First-principles data

formula & symmetry & case & method & result \\
\hline
FeO$_6$Pb$_2$Ta & P4/mmm & (100) plane strained biaxially by +1% & GGA-PBE & volume per atom 13.3 Å³/atom \\
CeOPRu & P4/nmm & under 5 GPa pressure & GGA-PBE & highest spin magnetic moment among all atomic sites 1.009 μ_B \\
cotunnite (PbCl2) & Pnma & +4.5% biaxial strain in the (001) plane & r²SCAN & E(ε) − E(0) 14.69 meV atom⁻¹; ⟨σ$_∥$⟩ (tension positive) 1.901 GPa \\
O$_5$Y$_2$Zr & C2/c & (001) plane strained biaxially by +1.5% & GGA-PBEsol & volume per atom 14.2 Å³/atom \\